Calculated properties

α-quartz silica [P3<sub>2</sub>21, #154], native silicon interstitial, total spin moment of 0 μB in the +4 charge state and 1 μB in the +3 charge state, with a metastable structure in the +4 charge state; HISS (remark: one charge is never the lowest (negative U); an unsure charge correction; one vibration describes it poorly; such values missed their lab check); electron–phonon coupling strength (Huang–Rhys factor) in charge state +4, from the geometry of charge state +3 99; 1D effective phonon energy ħΩ, charge +4, +4/+3 CCD 32 meV; electron–phonon coupling strength (Huang–Rhys factor) in charge state +3, from the geometry of charge state +4 150; 1D effective phonon energy ħΩ, charge +3, +4/+3 CCD 19 meV; FWHM at 0 K of the luminescence from electron capture by a centre of charge +4 0.51 eV
ferroelectric orthorhombic hafnia, hafnium-site vacancy, total spin moment of 0 μB in the -2 charge state and 1 μB in the -3 charge state, with a metastable structure in the -2 charge state; HISS (remark: a lower electronic state was found; one charge is never the lowest (negative U); one vibration describes it poorly; such values missed their lab check); electron–phonon coupling strength (Huang–Rhys factor) in charge state -2, from the geometry of charge state -3 78; 1D effective phonon energy ħΩ, charge -2, -2/-3 CCD 37 meV; electron–phonon coupling strength (Huang–Rhys factor) in charge state -3, from the geometry of charge state -2 200; 1D effective phonon energy ħΩ, charge -3, -2/-3 CCD 25 meV